DFT results

Calculations on BaSrPtGa (space group R3m) with r²SCAN+rVV10 yield a μ_0M_s of 0.015 T and a spin polarization ratio at the Fermi level of -3 %.
With r2SCAN, we obtain for the (111) Ga$_{8}$As$_{7}$N surface (space group No. 216) (top layer a half-occupied layer of Ga, then 3 Ga) a vacuum work function of 3.8 eV.
Calculations on the (101) SnGa$_{4}$Sb$_{2}$Se surface (space group No. 121) (top layer Sb, then Ga and Sn, from the bulk band edges) with HSE06 yield an IP of 4.8 eV.
Calculations on Sr on Zr's site next to Ti on Zr's site in monoclinic ZrO2 (space group P21/c) with HSE06 yield a total spin moment for q = -2 of 0 μB and a total spin moment for q = -3 of 1 μB.